DFT results

We ran r2SCAN molecular dynamics on the recoil ejection of SiH from the surface of initially bare Si(111), with adatoms and rest atoms (2×2), then modified (added H: 2.6 per nm²) (kick along the outward normal to the group SiH as a whole, which has 3 Si-Si bonds to the surface and whose Si lies 2.86 Å below the highest atom, 1.54 nm² cell at 0 K, one trajectory after a recoil of 8.937 eV) and found that its outward z-displacement of SiH at time 7.12 fs is 0.54 Å, its outward z-displacement of SiH at time 14.88 fs is 1.06 Å, its outward z-displacement of SiH at time 24.45 fs is 1.57 Å, its outward z-displacement of SiH at time 36.15 fs is 2.03 Å, its outward z-displacement of SiH at time 52.06 fs is 2.51 Å and its outward z-displacement of SiH at time 75.76 fs is 3.02 Å. When vanadium in an interstitial position in diamond-cubic germanium (in its lowest form at each charge) is calculated with HSE06 (remark: a doubtful electronic state), the lowest eigenvalue of the elastic dipole tensor in charge state +1, with the Fermi level at the VBM (positive for lattice expansion) is 4.6 eV, the intermediate principal value of the elastic dipole tensor (positive = expansive) for charge state +1, Fermi level at the VBM is 6.0 eV and the maximum eigenvalue of the elastic dipole tensor Pij for q = +1 and EF = E_VBM (positive = expansive) is 6.0 eV. When Mo/Ir(111) (single Mo adatom, 0.25 ML C) is calculated with RPBE (remark: the same calculation in r2SCAN+rVV10 missed its lab check on metal adatoms; the added element's arrangement is assumed), the E_ads (vs. isolated atom, negative = bound) is -6.291 eV. We ran PBEsol on HSE06 geometries on a regular Si-Si bond with added F (charge 0; spin moment 1 μB; 0.9 Å into the Si from the interface; nearest its centre are F at 0.5 Å, Si at 1.9 Å and Si at 2.2 Å) in a stack of Si(001)–Si₄O₅N₂ interface (remark: atoms' shifts narrowly missed their lab check; one small model of the interface; a bond of the stack has broken) and found that its average initial-state Si 2p BE shift due to the defect for 2 atoms 3.2 Å from its center is -0.02 eV, its initial-state O 1s binding energy shift due to the defect, for a single atom 3.2 Å from the defect centre is -0.09 eV, its initial-state Si 2p binding energy shift due to the defect, for a single atom 3.4 Å from the defect centre is 0.10 eV, its initial-state O 1s binding energy shift due to the defect, for a single atom 3.9 Å from the defect centre is 0.06 eV, its defect-induced chemical shift of the silicon 2p binding energy (initial state, one atom, lower-valued of 2 environments at 3.9 Å from the defect centre) is -0.10 eV and its defect-induced Si 2p BE shift without final-state effects (one atom 3.9 Å from the defect center, higher signed value of the 2 site types there) is 0.05 eV. When an antiparallel bilayer of CdI2-type ZnBr2 on SnSe2 midway between AbC AcB and AbC BaC stacking (sites lettered from the bottom, anions in capitals, strained to a common lattice) is calculated with optB86b-vdW (remark: not checked against measurements), the electrostatic potential jump from the vacuum below to the vacuum above is 101.5 mV. We ran PBEsol on perovskite BaTiO3 with 1 Al for Ti and 1 Nb for Ti in 8 formula units (lowest arrangement found, stress-free, space group Cm, pseudocubic axes a ≤ b ≤ c) (remark: the same calculation in PBEsol on the r2SCAN+rVV10 structure missed its lab check) and found that its aa component of the electronic dielectric tensor is 5.89, its electronic dielectric constant ε∞ along b is 5.89 and its optical-frequency dielectric constant for E ∥ c is 5.82. We ran rev-vdW-DF2 on Co/Si-terminated CoSi₂(110) with adsorbed SiH₃I and found that its smallest bond length between Si of the adsorbate and Co of the surface is 2.21 Å, its shortest Si_ads–Si_surf distance is 2.91 Å, its smallest bond length between H of the adsorbate and Co of the surface is 1.57 Å, its smallest bond length between I of the adsorbate and Co of the surface is 2.68 Å, its smallest bond length between I of the adsorbate and Si of the surface is 2.83 Å and its max. Si-H bond length (adsorbate) is 1.77 Å. We ran PBE0-D4//rev-vdW-DF2 on the sublimation Ga2(C12H27O4Si)2(Me)4(s) → Ga2(C12H27O4Si)2(Me)4(g) (C12H27O4Si has SMILES CC(C)(C)O[Si]([O-])(OC(C)(C)C)OC(C)(C)C) (molecular crystal, space group Pnn2, 2 formula units per primitive cell, hypothetical packing copied from the Al analogue) (remark: the same calculation in rev-vdW-DF2 missed its lab check on differences between like compounds) and found that its E_sub (no ZPE or thermal corrections) is 134.1 kJ/mol, its sublimation enthalpy at 298 K from the static energy with a −2RT correction is 129.2 kJ/mol and its D4 dispersion contribution to the static sublimation energy is 162.2 kJ/mol. When an O atom (bonded to 1 In, 1 Ga and 2 Zn; 2.59 Å from the defect) at an O vacancy with one H 3.8 Å away (charge -1; as H on metal; the missing O was bonded to 1 Ga and 2 Zn; the metals nearest to the vacant site are In at 1.6 Å, In at 1.8 Å, Zn at 1.9 Å, Zn at 3.5 Å and In at 3.6 Å) in a-In–Ga–Zn–O with cation ratio In:Ga:Zn = 5:1:3 is calculated with LAK on r2SCAN geometries (remark: such values missed their lab check; a learned potential made the glass; it may ionize in a larger cell; metals trap two of the electrons, and in HSE06 such forms are almost never as stable as charge +1), the ¹⁷O quadrupole coupling constant (C_Q) is -2.04 MHz. When the gas-phase oxidative addition Ir(EtCp)(CO) + SiH2Cl2 → IrH(SiHCl2)(EtCp)(CO) is calculated with PBE0-D3(BJ)//ωB97X-D3(BJ) (remark: the same calculation in ωB97M-V missed its lab check on activation energies; part of the path wasn't followed, so the barrier may be higher; a lower saddle may exist; strong spin-orbit coupling is left out), the ΔH‡(298 K) for the triplet path, referenced to separated reactants is -24.4 kJ/mol. When a Zr atom (bonded to 5 O at 2.06 to 2.33 Å and 2 N at 2.09 to 2.73 Å; bonded to the added N; 2.7 Å into the amorphous ZrO2 from the electrode's outer plane) at N on O's site (2.0 Å into the amorphous ZrO2 from the electrode's outer plane) in a stack of TiN(001)/a-ZrO₂/TiN(001) stack with 5.2 extra O atoms per nm² is calculated with LAK ΔSCF on r2SCAN geometries (remark: atoms' shifts narrowly missed their lab check; one small model of the interface; the oxide's binding energies are probably too high), the Zr 3d chemical shift with respect to ZrF₄ vapour (solid's binding energy from the Fermi level, vapour's from the vacuum level) is -9.24 eV. We ran r2SCAN-D4/SMD//B3LYP-D4 on the Si–Br bond-breaking reaction in water between HF and the Si(SiH₃)₃–Br cluster model of halogen-etched Si (4 further explicit waters, etchant at 1 mol/L, associative path) (remark: this method missed its lab check; no saddle was found, so a constrained structure stands in for it) and found that its Gibbs energy of the Si–Br cleavage transition state (TS2) at 25 °C measured from the reactants at infinite separation is -0.7 kJ/mol. When a suspended (110)-oriented film, 4.91 nm in thickness, of molybdenum (Mo) (space group Im3̄m) (22 atomic layers, 300 K, current along [001]) is calculated with RPBE on rescaled r2SCAN geometries (remark: not checked against measurements), the Sharvin conductance per unit width with EF shifted by -0.2 eV is 74.7 G₀/nm, the Sharvin conductance per unit width with EF shifted by -0.1 eV is 76.0 G₀/nm, the Sharvin conductance per unit width with EF shifted by +0.1 eV is 80.9 G₀/nm and the Sharvin conductance per unit width with EF shifted by +0.2 eV is 87.9 G₀/nm. When Al(N(CH₃)₂)3Cl* ⟶ Al(N(CH₃)₂)3* + Cl* over Al/Cu-terminated η2-CuAl(001) (cell axes b < c < a) is calculated with r2SCAN+rVV10//rev-vdW-DF2 (remark: the same calculation in rev-vdW-DF2 missed its lab check), the forward activation barrier from the adsorbed reactant is 1.29 eV. When a free-standing La₂O₃ (112̄0) thin film of 8 cation layers (hexagonal, P-3m1) (indexed on a 3.9 × 3.9 × 6.1 Å cell, with 2 H2O taken up on each face per 41 Å² cell) is calculated with HSE06 on r2SCAN+rVV10 geometries (remark: the same calculation in r2SCAN+rVV10 missed its lab check), the surface energy σ (mean of both faces, relative to the crystal and free H2O at 0 K) is -0.1 J m⁻² and the ΔE_ads per H₂O vs. the bare slab (exothermic if negative) is -1.459 eV. When the band of the Si-O stretch of OH bonded to Si (mixed with the bend of OH bonded to Si; motion of the slab's own bonds; the lower in wavenumber of 2 such; 2 modes per cell) at the reacting site before the step O-MoOCl3* + NH3 → O-MoOCl2(NH2)* + HCl (earlier: MoOCl4 binds at O-H and loses Cl as HCl) on α-cristobalite SiO₂(101) surface with 4.9 single silanol groups per nm² (1.6 nm² cell) is calculated with r2SCAN+rVV10 (remark: such values missed their lab check in r2SCAN+rVV10; less sure, as it couples to atoms that were held), the lower end of the band's harmonic frequency range is 881 cm^-1, the highest harmonic frequency in the band is 900 cm^-1, the harmonic infrared absorption frequency for surface-normal polarisation is 893 cm^-1 and the harmonic frequency for in-plane polarization is 888 cm^-1. We ran PBEsol on Au at the Σ13 (320)[001] symmetric tilt grain boundary in fcc Cu (one solute atom per 0.69 nm²) (remark: only its sign in r2SCAN was checked against measurements) and found that its change in ideal work of separation per segregant atom, Rice-Wang thermodynamic model, segregant at its most favourable site on either fracture surface (negative if embrittling) is 0.05 eV. We ran DD-PBE0 on r2SCAN geometries on an Ru atom inserted into amorphous GeO₂ (mean over cells' lowest sites) (remark: not checked against measurements; a learned potential made the glass) and found that its transition level ε(+2/+3) measured from the VBM is 2.43 eV, its transition level ε(+1/+2) measured from the VBM is 4.50 eV, its transition level ε(0/+1) measured from the VBM is 5.25 eV and its transition level ε(-1/0) measured from the VBM is 5.43 eV. When aluminum arsenide (AlAs) (space group F4̄3m) (under a constant hydrostatic tension of 2 GPa, in shear on (111) along [11-2], other stresses relaxed, stress and strain counted from the hydrostatic state) is calculated with r2SCAN, the enthalpy of deformation (1.4% strain in shear) is 0.5 meV atom⁻¹, the enthalpy of deformation (3.5% strain in shear) is 3.2 meV atom⁻¹, the enthalpy of deformation (7% strain in shear) is 12.2 meV atom⁻¹, the enthalpy of deformation (10.5% strain in shear) is 26.5 meV atom⁻¹, the enthalpy of deformation (14% strain in shear) is 45.4 meV atom⁻¹ and the enthalpy of deformation (17.5% strain in shear) is 68.3 meV atom⁻¹. When a V_N–H pair near the SiO₂/GaN heterointerface on the polar faces (1.3 Å into the GaN from interface 1, the Ga face, (0001), of GaN against SiO2) is calculated with HSE06 (remark: one site in one model; the defect moves or rebonds away from this site; includes a wider rearrangement of the stack; an unsure charge correction; its depth differs with its charge; not checked against measurements), the detachment energy of hydrogen as a free atom, with the charge state staying at +2 is 2.67 eV and the Eb vs. free H atom (EF = Ev + Eg/2 in GaN, > 0 if bound) is 1.92 eV. We ran HSE06 at r2SCAN's lattice on Mg on Sc's site next to interstitial H in cubic Sc2O3 (space group Ia-3) (charge 0, C1 symmetry, local vibrational mode: the 2nd highest of 3, a bend or wag of H across its bond to O) and found that its harmonic frequency is 1235 cm^-1. We ran LDA on wurtzite GaN with Ca on 4.17% of the cation sites and Sn on 4.17% of the cation sites (stress-free, one quasi-random Ga44Ca2Sn2N48 cell, single domain) (remark: not checked against measurements) and found that its elastic constant C11 is 337 GPa, its elastic constant C12 is 134 GPa, its elastic constant C13 is 104 GPa, its elastic constant C33 is 364 GPa and its elastic constant C44 is 87 GPa. When a Sc_Ir center in intermetallic IrAl (space group Pm3̄m) is calculated with r2SCAN, the Sc Bader charge is 1.41 e, the magnetic moment on the Sc atom is 0 μ_B, the relaxation volume is 8.4 Å³, the d_min(Sc-Al) is 2.70 Å and the d_min(Sc-Ir) is 2.94 Å. We ran r2SCAN on ZrN (space group Fm-3m) (in shear on (110) along [001], other stresses relaxed) and found that its Zr-N bond length (most elongated bond of this type) under a shear strain of 17.5% is 2.309 Å, its Zr-N bond length (most elongated bond of this type) under a shear strain of 21% is 2.318 Å, its Zr-N bond length (most elongated bond of this type) under a shear strain of 24.5% is 2.328 Å, its Zr-N bond length (most elongated bond of this type) under a shear strain of 28% is 2.342 Å and its Zr-N bond length (most elongated bond of this type) under a shear strain of 31.5% is 2.359 Å.